HSE06+SOC gives C40 CrSi2 an intrinsic electrical conductivity in the a direction divided by the relaxation time at 900 K of 0.0030 ×10¹⁸ per Ω m s and a c-axis electrical conductivity per relaxation time σ/τ of the undoped material at 900 K of 0.0047 ×10¹⁸ per Ω m s.

PBEsol+SOC predicts that Nb2Sn (I4/mmm) has an a-axis plasma energy of 3.8 eV and a Drude plasma energy ħω_p in the c direction of 4.4 eV.

r2SCAN predicts that Ti2C (Fd-3m) (at 300 K) has a wavenumber below which vibrational modes carry 50% of the heat current of 118 cm^-1 and a wavenumber below which vibrational modes carry 90% of the heat current of 201 cm^-1.

r2SCAN and r2SCAN+rVV10 predicts that Bi4Te3Se3 (Cm) has a high-frequency relative permittivity of 19.0, an ε0 − ε∞ of 41.9, a refractive index of 4.36, an optical anisotropy Δn of 0.928, a sub-gap reflectivity R of 0.393 and an αe of 65.7 Å³ per formula unit.

r2SCAN gives Cd2Ge2AsP3 (No. 5) a phonon free energy at 50 K of 37 meV/atom, a phonon free energy at 100 K of 33 meV/atom, a phonon free energy at 200 K of 15 meV/atom, a phonon free energy at 298 K of -13 meV/atom, a phonon free energy at 600 K of -140 meV/atom and a phonon free energy at 1000 K of -368 meV/atom.

PBEsol gives Co2FeAl (P4/mmm) an a-axis resistivity at room temperature of 9.5 uOhm cm and a ρ (I ∥ c) at room temperature of 8.3 uOhm cm.

HSE06+SOC gives holes in CuZn2AlSe4 (I-42m) a thermopower at 600 K for a doping level of 1e+18 cm⁻³ of 632 μV/K, a thermopower at 600 K for a doping level of 1e+19 cm⁻³ of 435 μV/K, a thermopower at 600 K for a doping level of 1e+20 cm⁻³ of 253 μV/K and a thermopower at 600 K for a doping level of 1e+21 cm⁻³ of 117 μV/K.

r2SCAN+U predicts that Mo2Gd2O7 (No. 88) has an αV/3 at 1000 K of 10.7 ppm/°C and an αV/3 at 1300 K of 10.8 ppm/°C.

r2SCAN gives Cu2Ba3O4F2 (No. 139) (at 300 K) a κL,a of 4.5 W/m·K, a lattice thermal conductivity κl in the b direction of 4.5 W/m·K and a c-axis phonon thermal conductivity kph of 1.8 W/m·K.

r2SCAN predicts that Rh2ThB2C (No. 139) has a B–C nearest-neighbor distance of 1.52 Å, a Rh–B nearest-neighbor distance of 2.19 Å and a Th–C nearest-neighbor distance of 2.73 Å.

r2SCAN gives B19 PtV an average on-site force constant of V of 154 N/m and an average on-site force constant of Pt of 214 N/m.

r2SCAN predicts that NaBrO3 (No. 198) has a static dielectric constant of 6. Experimentally, it has a static permittivity of 5.96 (NaClO3 structure, single crystal, 298 K).